{"formula": "MnGeI4", "sg": "C2/m", "xc": "r2SCAN+U+rVV10", "energy above the hull (EAH) [meV/atom]": 1, "mass density [g/cm^3]": 5.05, "formation energy per atom including spin-orbit coupling [eV per atom]": -0.560}
{"formula": "ScHfPd4Si2", "sg": "Amm2", "xc": "r2SCAN", "plasma energy [eV]": 3.55, "Fermi-surface rms average of v_F [×10⁵ m/s]": 4.48, "ρλ [×10⁻¹⁶ Ω m²]": 18.9, "plasma frequency along the direction where it is lowest [eV]": 2.02, "Drude plasma energy (maximum over directions) [eV]": 4.82, "ρλ product along the best axis [×10⁻¹⁶ Ω m²]": 11.4}
{"formula": "KFe2Al3Si2O10(OH)2", "sg": "P1", "xc": "r2SCAN+U shifted to the HSE06 gap", "static refractive index n(0)": 1.64, "ion-clamped dielectric constant": 2.70, "index of refraction n for 589 nm light": 1.66, "Δn(λ → ∞)": 0.012, "Δn at 589 nm": 0.015, "Abbe number V_d": 54, "experimental value": "KFe2Al3Si2O10(OH)2 (siderophyllite, C2/m): size of the birefringence = 0.05"}
{"formula": "Sr8ON4", "sg": "F-43m", "xc": "r2SCAN+rVV10", "∂E_g/∂p [meV/GPa]": -22.8, "calculated dE_g/d ln V [eV]": 1.06, "calculated direct band gap deformation potential ∂E_g,dir/∂ln V [eV]": -0.08, "B [GPa]": 46.5}
{"formula": "TiPd7Cu4", "sg": "P-3m1", "xc": "r2SCAN", "small-sphere absorption in water over the 400–700 nm range [μm²/μm³]": 15, "small-sphere absorption in water over the 700–1350 nm range [μm²/μm³]": 3.7}
{"formula": "SbP (antimony phosphide)", "sg": "C2/m", "xc": "r2SCAN+rVV10", "DOS at E_F with SOC [per eV per atom]": 0.16}
{"formula": "KGeIO6", "sg": "P312", "xc": "r2SCAN", "energy separation between the two highest valence bands [eV]": 0.01}
{"formula": "C5H4BrCl2CuN", "sg": "C2/c", "xc": "r2SCAN+rVV10", "∂E_g/∂p [meV/GPa]": -43.5, "calculated dE_g/d ln V [eV]": 0.59, "calculated direct band gap deformation potential ∂E_g,dir/∂ln V [eV]": 0.54, "fractional change in magnetic moment per fractional change in volume": 0.03, "B [GPa]": 13.6}
{"formula": "Ba3Sc2Cr2As2O5", "sg": "I4/mmm", "xc": "r2SCAN", "shear modulus G [GPa]": 46.2, "modulus of elasticity [GPa]": 117, "Poisson's ratio ν": 0.27, "mass density [g/cm^3]": 5.52, "B [GPa]": 83.0, "Ranganathan–Ostoja-Starzewski anisotropy index": 0.79}
{"formula": "HfRhAs", "sg": "Pnma", "xc": "r2SCAN", "ε_2^inter(0.5 eV)": 28, "ε_2^inter(0.75 eV)": 21, "ε_2^inter(1 eV)": 18, "ε_2^inter(1.25 eV)": 26, "ε_2^inter(1.5 eV)": 33, "ε_2^inter(2 eV)": 25}
{"formula": "CrSn(BO3)2", "sg": "P-1", "xc": "r2SCAN+U", "shortest B–O bond length [Å]": 1.36, "shortest Sn–O bond length [Å]": 2.02, "shortest Cr–O bond length [Å]": 2.08}
{"formula": "Y4Ti3O12", "sg": "P-1", "xc": "r2SCAN", "shortest Ti–O bond length [Å]": 1.78, "shortest Y–O bond length [Å]": 2.11}
{"formula": "Cu4CrS4", "sg": "I-42m", "xc": "r2SCAN", "site-resolved magnetic moment (Cr) [Bohr magnetons]": 2.19, "site-resolved magnetic moment (S) [Bohr magnetons]": -0.04}
{"formula": "MgCr4Se8", "sg": "F-43m", "xc": "r2SCAN", "site-resolved magnetic moment (Cr) [Bohr magnetons]": 2.82}
{"formula": "CaAcPTe", "sg": "R3m", "xc": "r2SCAN+rVV10", "conduction-band density-of-states effective mass [m₀]": 1.1, "effective density of states in the conduction band at 300 K [cm⁻³]": 2.7e+19, "energy difference between the first and second conduction bands [eV]": 2.34, "hole mass [m₀]": 0.77, "hole DOS effective mass [m₀]": 1.2, "effective density of states for holes at T = 300 K [cm⁻³]": 3.2e+19}
{"formula": "Y2CuAs", "sg": "Amm2", "xc": "r2SCAN", "shear modulus G [GPa]": 53.2, "modulus of elasticity [GPa]": 132, "Poisson's ratio ν": 0.24, "mass density [g/cm^3]": 5.96, "B [GPa]": 84.2, "Ranganathan–Ostoja-Starzewski anisotropy index": 0.21}
{"formula": "C7H8MnN4O3", "sg": "P-1", "xc": "r2SCAN+rVV10", "electron occupation of the 2p subshell per nitrogen atom": 3.4, "N 2p-band center vs. VBM (occupied states) [eV]": -6.26, "electron occupation of the 1s subshell per hydrogen atom": 0.5, "H 1s-band center vs. VBM (occupied states) [eV]": -7.59}
{"formula": "LaPd2Al5", "sg": "Immm", "xc": "r2SCAN", "V_zz(La) [×10²¹ V/m²]": 12.8, "EFG asymmetry (La)": 0.11, "magnitude of C_Q(La) [MHz]": 63.7, "frequency of the uppermost La NQR line [MHz]": 13.6, "V_zz(Pd) [×10²¹ V/m²]": 1.88, "EFG asymmetry (Pd)": 0.22}
{"formula": "Sr3LaCd4", "sg": "P4/mmm", "xc": "r2SCAN", "average volume of strontium atoms by Bader partitioning [Å³]": 22.6, "average volume of lanthanum atoms by Bader partitioning [Å³]": 27.6, "average volume of cadmium atoms by Bader partitioning [Å³]": 40.7}
{"formula": "RbIn(CO3)2", "sg": "R-3", "xc": "r2SCAN", "calculated E_gap [eV]": 4.11}
{"formula": "Cs2K2IrO6", "sg": "C2/m", "xc": "r2SCAN shifted to the HSE06 gap", "static refractive index n(0)": 2.43, "ion-clamped dielectric constant": 5.92, "index of refraction n for 589 nm light": 2.06, "Δn(λ → ∞)": 0.384, "Δn at 589 nm": 0.742, "energy at which direct absorption first reaches 1 per micrometre [eV]": 1.43}
{"formula": "CaMg30TiO32", "sg": "P4/mmm", "xc": "r2SCAN+U", "V/N [Å3/atom]": 9.5}
{"formula": "Ti3Ni2Pd2As4", "sg": "Pm", "xc": "r2SCAN", "average volume of titanium atoms by Bader partitioning [Å³]": 10.3, "average volume of nickel atoms by Bader partitioning [Å³]": 12.6, "average volume of palladium atoms by Bader partitioning [Å³]": 18.2, "average volume of arsenic atoms by Bader partitioning [Å³]": 19.9}
{"formula": "Rb5AuSb2", "sg": "R-3m", "xc": "r2SCAN+rVV10 shifted to the HSE06 gap", "static refractive index n(0)": 2.56, "ion-clamped dielectric constant": 6.58, "index of refraction n for 589 nm light": 3.58, "Δn(λ → ∞)": 0.578, "Δn at 589 nm": 1.647, "energy at which direct absorption first reaches 1 per micrometre [eV]": 1.96}